First-principles data

Rh (Fm3̄m, No. 225), C-F pair, with C interstitial and F substituting off-center for Rh,, supercell with 108 lattice sites | DFT-r2SCAN | C–F distance in the lowest-energy configuration found: 2.52 Å